Simulation summary

We ran r²SCAN+rVV10 on trisilylamine adsorbed on amorphous SiO2 with 4.1 OH per nm² (adsorbed as the whole molecule, 0.69 per square nanometre) (remark: one small patch, and a learned potential made the glass; the surface is metastable, as it has a lower form) and found that its shortest nonbonded H···H distance between adsorbate and surface is 1.68 Å and its maximum adsorption-induced Si–H bond length change is 0.014 Å.
We ran r²SCAN+rVV10 on HF adsorbed on Si(110)-(1×1)-H with monolayer H termination of the top Si atoms (adsorbed as the whole molecule, 0.80 per square nanometre) and found that its shortest nonbonded H···H distance between adsorbate and surface is 1.69 Å and its maximum adsorption-induced F–H bond length change is 0.010 Å.
We ran r²SCAN+rVV10 on Hf(MeCp)2Me(OMe) adsorbed on TiN(111), with a full layer of NH in the places of the next N (adsorbed as the whole molecule, 0.68 per square nanometre) (remark: an idealized termination) and found that its shortest nonbonded H···H distance between adsorbate and surface is 1.95 Å, its maximum adsorption-induced Hf–C bond length change is 0.027 Å and its maximum adsorption-induced Hf–O bond length change is 0.015 Å.
When HBr on 4H-polytype SiC(0001) whose top Si atoms each carry one H (adsorbed as the whole molecule, 1.02 per square nanometre) is calculated with r²SCAN+rVV10, the shortest nonbonded H···H distance between adsorbate and surface is 1.93 Å and the maximum adsorption-induced Br–H bond length change is 0.006 Å.